Ir(cod)Cp adsorbed on Ir(211) precovered with 7.7 CO per nm², 1.82 nm² cell, cod: 1,5-cyclooctadiene by rev-vdW-DF2 => shortest adsorbate-to-substrate C–Ir bond distance 2.22 Å, longest Ir-C bond length in the adsorbate 2.45 Å, longest C–C bond in the adsorbed species 1.54 Å